Computed values

interstitial Cl in a-InGaZnO4 cooled at a rate of 3 K ps⁻¹, for EF at the CB minimum and ½Cl2 as the reservoir, at the position where Cl settles at charge -1 as chloride, with bond distances to Zn of 2.47, 2.59 and 2.83 Å / HSE06 (remark: a learned potential made the glass; not checked against measurements; one site in one model; includes a lasting rearrangement of the glass) / E^f (q = -1) -0.71 eV
atomic hydrogen adsorbed on the Ir(211) surface with 2.2 preadsorbed acetylacetonate ligands per nm², 1.82 nm² cell, acac: acetylacetonate / optB88-vdW//rev-vdW-DF2 (remark: the same calculation in rev-vdW-DF2 missed its lab check on clean surfaces) / formation energy w.r.t. H2 gas -0.41 eV
cyclo[C(CH2)CCHCHCH] on the Al-terminated (110) surface of D0₂₃ ZrAl3 / rev-vdW-DF2 (remark: this method missed its lab check) / formation energy relative to CH4(g) and H2(g) 6.50 eV
near-interface O interstitial at Al2SiO5 on GaN(0001), 0.0 Å into the amorphous Al2SiO5 from interface 2, the N face, (000-1), of GaN against Al2SiO5, bonded to 1 Al + 3 Ga at charge +2, bonded to 1 Ga + 2 Si at charge -2, Fermi level at the VBM of GaN, against O2 molecules / HISS (remark: one site in one model; not checked against measurements) / defect formation energy E_f for q = 0 -0.57 eV / defect formation energy E_f for q = -1 2.76 eV / defect formation energy E_f for q = -2 5.40 eV